First-principles data

MACE-MPA-0 (machine-learned potential) gives ordered Hf0.5Ti0.5Ag5 (space group #139) (+1% uniaxial strain along [001], other dimensions held) an energy relative to the unstrained structure of 0.607 meV atom⁻¹ and a uniaxial stress σ (positive in tension) of 1.055 GPa.
PBEsol gives Hf4ZrN4 (space group I4/m) (-1.5% biaxial strain in the (001) plane, other dimensions held) an energy relative to the unstrained structure of 10.45 meV atom⁻¹ and a ⟨σ_∥⟩ (tension positive) of -8.954 GPa.
PET-OMAD-S (machine-learned potential) gives Ti4ZnRh (space group #129) (-0.75% uniaxial strain along [110]) an energy relative to the unstrained structure of 0.317 meV atom⁻¹ and a uniaxial stress σ (positive in tension) of -0.879 GPa.
SevenNet-l3i5 (machine-learned potential) gives BaPbSn2O6 (space group #25) (-1.5% biaxial strain in the (010) plane) an energy relative to the unstrained structure of 5.691 meV atom⁻¹ and a ⟨σ_∥⟩ (tension positive) of -4.320 GPa.